| Crystal | Space group | System | Functional | Result |
|---|---|---|---|---|
| TlCrI4 | C2/c, no. 15 | - | r2SCAN+U+rVV10 | molecular-field ordering temperature 68 K; Curie-Weiss temperature θCW 68 K; magnon energy bandwidth 24 meV |
| NiV2S4 | C2/m, no. 12 | - | DFT-r2SCAN | μ_0M_s 0.21 T; spin polarisation P(EF) 100 % |
| ZnSnF4 | P1, no. 1 | - | DFT-r2SCAN | bulk elastic modulus 25 GPa |
| Rh2Pt | P-3m1, no. 164 | - | DFT-r2SCAN | L* (CIELAB colour) 92; a* (CIELAB colour) -1; color parameter b* 3; C* 3 |
| TiFeIrAl | F-43m, no. 216 | - | DFT-r2SCAN | electron DOS mass mde 4.7 m_e; effective DOS Nc (T = 300 K) 2.6e+20 cm^-3; energy distance from the lowest conduction band to the next 0.00 eV; mh* 0.45 m_e; hole DOS effective mass 1.0 m_e; VB effective density of states at 300 K 2.6e+19 cm^-3 |
| Rh3Zn4 | R-3, no. 148 | - | DFT-r2SCAN | PDOS(EF) of rhodium 4d orbitals per eV per atom of Rh 0.63; PDOS(EF) of zinc 3d orbitals per eV per atom of Zn 0.014 |
| Ti2WSn | P4/mmm, no. 123 | Mössbauer signal from 119Sn nuclei | DFT-r2SCAN | isomer shift (IS) at the Sn site relative to CaSnO3 or SnO2 1.61 mm/s; tin quadrupole splitting Δ 0.52 mm/s; Vzz(Sn) -6.33 ×10²¹ V/m²; tin electric field gradient (EFG) asymmetry parameter 0.00 |
| BaNi2Sb2 | C2/m | - | DFT-r2SCAN | ε1 at 633 nm -2.5; ε″(633 nm) 8.3 |
| Mg4SnS6 | Cc, no. 9 | - | DFT-r2SCAN | electron DOS mass mde 0.45 m_e; effective DOS Nc (T = 300 K) 7.6e+18 cm^-3; energy distance from the lowest conduction band to the next 0.75 eV; mh* 1.4 m_e; hole DOS effective mass 2.0 m_e; VB effective density of states at 300 K 6.9e+19 cm^-3 |
| C10H12N2O2 | P-1, no. 2 | - | r2SCAN+rVV10 | elastic tensor component C45 -6.1 GPa; elastic tensor component C46 1.0 GPa; elastic tensor component C56 -1.3 GPa |
| PdGe2Te4 | R-3m, no. 166 | - | r2SCAN+rVV10 | absorption cross section per unit volume of a small sphere in water from 400 to 700 nm 14 μm²/μm³; absorption cross section per unit volume of a small sphere in water from 700 to 1350 nm 3.5 μm²/μm³ |
| MgIr5Ga4 | P4/mmm | - | DFT-r2SCAN | ε1 at 633 nm 1.1; ε″(633 nm) 17 |